compound; symmetry; functional; remark; energy of mixing from PbO2 and GeO2 in the Pbcn structure [meV/atom]
PbGeO4; Pnc2; TM; -; 69.27
PbGe3O8; P2; SCAN; doubtful: it includes the strain energy of another functional's geometry; 58.59